First-principles data

| Crystal | Symmetry | System | Functional | Remark | net spin magnetisation per cell [μ_B] | max. atomic spin moment ms [μ_B] |
|---|---|---|---|---|---|---|
| CaO4W | I4_1/a, no. 88 | Ca-site Y (Y_Ca), 25% Y | PBEsol | doubtful: the cell isn't fully relaxed | 0.468 | 0.114 |